Calculated properties

formula  symmetry  system  method  remark  result
(10-10) FeSb surface  P63/mmc, #194  13.7 Å thin film  PBEsol  -  DOS near EF (about ±0.2 eV) 1.139 states/eV per atom; spin polarisation in the vicinity of the Fermi level -52.49 %; highest spin magnetic moment among all atomic sites 1.780 μ_B
(001) Ta2C surface  Fd-3m, #227  6.6 Å thin film  PBE  -  DOS near EF (about ±0.2 eV) 0.689 states/eV per atom
(10-10) TlIn surface  R-3m, #166  6.0 Å thin film  PBE  doubtful  DOS near EF (about ±0.2 eV) 0.407 states/eV per atom
(0001) hexagonal close-packed La surface  -  6.0 Å thin film  rev-vdW-DF2  -  DOS near EF (about ±0.2 eV) 1.568 states/eV per atom
(100) ZrCuInBi surface  P4/nmm, #129  4.2 Å thin film  PBE  -  DOS near EF (about ±0.2 eV) 0.536 states/eV per atom
(100) CaPd2Ge2 surface  I4/mmm, #139  4.4 Å thin film  r²SCAN  -  DOS near EF (about ±0.2 eV) 0.697 states/eV per atom
(001) rock-salt HfC surface  -  16.3 Å thin film  PBE  -  DOS near EF (about ±0.2 eV) 0.126 states/eV per atom
K2HgAs  P63/mmc  -  PBE  -  DOS near EF (about ±0.2 eV) 0.685 states/eV per atom
(100) ordered MnSi0.5Ge0.5 surface  P21, #4  4.6 Å thin film  PBE  -  DOS near EF (about ±0.2 eV) 0.658 states/eV per atom; spin polarisation in the vicinity of the Fermi level -18.56 %; highest spin magnetic moment among all atomic sites 2.890 μ_B
YB6  Pm-3m  (111) surface, 9.3 Å film  r²SCAN  -  DOS near EF (about ±0.2 eV) 0.073 states/eV per atom
(111) face-centered cubic Pt surface  -  9.2 Å thin film  PBE  -  DOS near EF (about ±0.2 eV) 1.927 states/eV per atom
(111) CeAl3 surface  Pm-3m, #221  9.9 Å thin film  r²SCAN  doubtful  DOS near EF (about ±0.2 eV) 1.331 states/eV per atom
(001) Ir2Al9 surface  P21/c, #14  8.7 Å thin film  RPBE  -  DOS near EF (about ±0.2 eV) 0.325 states/eV per atom
ZrSeTe  P3m1  sheet, 3 layers  r²SCAN  -  DOS near EF (about ±0.2 eV) 0.184 states/eV per atom
HfNiSi2  Pmn21  (100) surface, 7.7 Å film  PBE  -  DOS near EF (about ±0.2 eV) 0.408 states/eV per atom
NbVO4  I41md  (110) surface, 7.0 Å film  PBEsol  -  DOS near EF (about ±0.2 eV) 0.499 states/eV per atom; spin polarisation in the vicinity of the Fermi level 85.49 %; highest spin magnetic moment among all atomic sites 1.000 μ_B
(100) WGeSi surface  Ibam, #72  4.0 Å thin film  r²SCAN  -  DOS near EF (about ±0.2 eV) 0.656 states/eV per atom
(11-20) LaTiAl4 surface  P6/mmm, #191  8.9 Å thin film  r²SCAN  -  DOS near EF (about ±0.2 eV) 0.580 states/eV per atom
ScSn3  P63/mmc  -  r²SCAN+SOC  -  DOS near EF (about ±0.2 eV) 0.591 states/eV per atom
(110) TaMo2 surface  Fmmm, #69  3.9 Å thin film  PBE  -  DOS near EF (about ±0.2 eV) 1.256 states/eV per atom
(0001) Cu3Sn surface  P63/mmc, #194  4.2 Å thin film  LDA (VWN)  -  DOS near EF (about ±0.2 eV) 0.501 states/eV per atom
(100) TiSi2-type TiGe2 surface  -  5.0 Å thin film  PBE  -  DOS near EF (about ±0.2 eV) 0.727 states/eV per atom
(11-20) Sc4CdPb surface  P-6m2, #187  7.5 Å thin film  PBE  -  DOS near EF (about ±0.2 eV) 1.591 states/eV per atom
fcc Al  -  -  LDA  -  DOS near EF (about ±0.2 eV) 0.415 states/eV per atom; Fermi velocity averaged over the Fermi surface 14.43 10⁵ m/s